DFT results

crystal; space group; system; method; calculated direct band gap [eV]
TiSnS4; P3m1; -1% biaxial strain in the (0001) plane; GGA-PBEsol; 0.502